compound, symmetry, case, theory, remark, work function [eV]
monoclinic Ca3Ni2Sn4, "C2/m, #12", "(010)-oriented surface, 4.6 Å film", DFT-HSE06, -, 3.70
orthorhombic UTcC2, "Pnma, #62", "(001)-oriented surface, 11.0 Å film", DFT-r2SCAN, -, 4.71
monoclinic Mo2AsS2, "P21/m, #11", "(010)-oriented surface, 4.7 Å film", r2SCAN+rVV10, doubtful, 4.46
tetragonal Pd5Cu4, "I4/mmm, #139", "(101)-oriented surface, 13.4 Å film", WC, -, 4.84